{"compound": "amorphous Ga-Zn oxide (Ga:Zn = 1:2)", "system": "O atom (bonded to 2 Ga and 2 Zn; 3.15 Å from the defect) at an O vacancy (charge 0; the missing O was bonded to 2 Ga and 1 Zn; nearest metals Zn at 1.5 Å, Ga at 1.9 Å, Ga at 2.4 Å, Zn at 3.2 Å and Zn at 3.4 Å)", "method": "LAK on r2SCAN geometries", "remark": "such values missed their lab check; a learned potential made the glass", "quadrupole coupling C_Q of ¹⁷O [MHz]": 2.07}